Calculated properties

Within r²SCAN molecular dynamics, a lattice N atom given an initial recoil energy in GaN (space group P6₃mc) (wurtzite structure, bonded to 4 Ga, 192-atom cell at 0 K, kicked along [0.45 -1 0.55 0.56], 32° from pointing at a bonded neighbour, on a line that passes 1.0 Å from the Ga atom 1.6 Å ahead, one trajectory after a recoil of 15.7 eV) is found to have a potential energy over the perfect crystal's (at 294.04 fs) of 11.37 eV and a potential energy over the perfect crystal's (at 439.57 fs) of 10.14 eV.
A lattice F atom given an initial recoil energy in AlF₃ (α-AlF3 structure, bonded to 2 Al, 176-atom cell at 0 K, kicked about 3° off the line of one of its bonds, towards that neighbour, 3° from pointing at a bonded neighbour, 124° from the c axis, on a line that passes 0.1 Å from the Al atom 1.8 Å ahead, one trajectory after a recoil of 56.3 eV) was studied in r²SCAN molecular dynamics (remark: the pseudopotentials are a few % off in the closest collision), where its potential energy over the perfect crystal's (at 2.83 fs) equals 12.39 eV, its potential energy over the perfect crystal's (at 4.3 fs) equals 33.86 eV, its potential energy over the perfect crystal's (at 6.13 fs) equals 18.12 eV, its potential energy over the perfect crystal's (at 9.44 fs) equals 24.22 eV, its potential energy over the perfect crystal's (at 13.42 fs) equals 16.48 eV and its potential energy over the perfect crystal's (at 20.31 fs) equals 22.27 eV.
Within r2SCAN, a lattice As atom given an initial recoil energy in InGaAs₂ (CuAu-ordered zinc blende structure, bonded to 2 Ga and 2 In, 144-atom cell at 0 K, kicked about 3° off [1-11], 5° from pointing at a bonded neighbour, on a line that passes 0.2 Å from the Ga atom 2.5 Å ahead, one trajectory after a recoil of 9.95 eV) (remark: not checked against measurements) is found to have a potential energy over the perfect crystal's (at the trajectory's highest frame) of 7.93 eV.
Within r2SCAN, a recoiling Hf atom in HfO2 (monoclinic baddeleyite structure, axes a < b < c, β = 99°, bonded to 7 O, 192-atom cell at 0 K, kicked about 3° off the line of one of its bonds, towards that neighbour, 3° from pointing at a bonded neighbour, 112° from the c axis, on a line that passes 0.2 Å from the O atom 2.0 Å ahead, one trajectory after a recoil of 51.4 eV) (remark: not checked against measurements) is found to have a potential energy over the perfect crystal's (at the trajectory's highest frame) of 33.48 eV.
A lattice Mo atom given an initial recoil energy in MoS₂ (2H polytype, bonded to 6 S, 150-atom cell at 0 K, at r2SCAN+rVV10's lattice, kicked along [1 -0.71 -0.29 -0.73], 24° from pointing at a bonded neighbour, on a line that passes 1.0 Å from the S atom 2.2 Å ahead, one trajectory after a recoil of 20.6 eV) was studied in r²SCAN molecular dynamics, where its potential energy over the perfect crystal's (at 70.85 fs) equals 14.48 eV, its potential energy over the perfect crystal's (at 100.66 fs) equals 14.56 eV, its potential energy over the perfect crystal's (at 155.01 fs) equals 16.77 eV, its potential energy over the perfect crystal's (at 227.6 fs) equals 16.19 eV, its potential energy over the perfect crystal's (at 341 fs) equals 13.34 eV and its potential energy over the perfect crystal's (at 509.85 fs) equals 13.29 eV.
A lattice Sb atom given an initial recoil energy in Sb₂Te₃ (tetradymite structure, bonded to 6 Te, 140-atom cell at 0 K, at r2SCAN+rVV10's lattice, kicked along [-1 0.39 0.61 0.14], 19° from pointing at a bonded neighbour, on a line that passes 1.0 Å from the Te atom 2.8 Å ahead, one trajectory after a recoil of 20.6 eV) was studied in HSE06 on r²SCAN geometries (remark: not checked against measurements), where its potential energy over the perfect crystal's (at the trajectory's highest frame) equals 13.76 eV.
A recoiling As atom in AlAs (space group F-43m) (bonded to 4 Al, 144-atom cell at 0 K, kicked about 3° off [111], 68° from pointing at a bonded neighbour, on a line that passes 2.1 Å from the Al atom 4.2 Å ahead, one trajectory after a recoil of 14.3 eV) was studied in r²SCAN molecular dynamics, where its potential energy over the perfect crystal's (at 675.8 fs) equals 8.39 eV and its potential energy over the perfect crystal's (at 1011.81 fs) equals 7.32 eV.